Simulation summary

r2SCAN meta-GGA run on SiGeN₂O (P2₁, No. 4) finished: mean nearest-neighbour (NN) distance of silicon for a coordination number of 4 = 1.702 angstrom, mean nearest-neighbour (NN) distance of germanium for a coordination number of 4 = 1.807 angstrom
r2SCAN meta-GGA run on ordered Y₂Si₀.₅Ge₁.₅O₇ (Pm, No. 6) finished: mean nearest-neighbour (NN) distance of silicon for a coordination number of 4 = 1.635 angstrom, mean nearest-neighbour (NN) distance of germanium for a coordination number of 4 = 1.750 angstrom
HSE06 hybrid DFT run on In2Si2O7 (P21/c) finished: mean nearest-neighbour (NN) distance of silicon for a coordination number of 4 = 1.624 angstrom
r2SCAN+rVV10 run on PdSiS₃ (C2/m, No. 12) finished: mean nearest-neighbour (NN) distance of silicon for a coordination number of 4 = 2.146 angstrom
r2SCAN meta-GGA run on ordered Si₀.₅Ge₀.₅O₂ (C2/c, No. 15) finished: mean nearest-neighbour (NN) distance of silicon for a coordination number of 4 = 1.620 angstrom, mean nearest-neighbour (NN) distance of germanium for a coordination number of 4 = 1.730 angstrom